crystal  symmetry  case  theory  remark  formation energy [eV]
molybdenum  Im$\bar{3}$m, No. 229  neutral lattice vacancy (V$_\text{Mo}$)  optB86b-vdW on r²SCAN geometries  not checked against measurements  2.90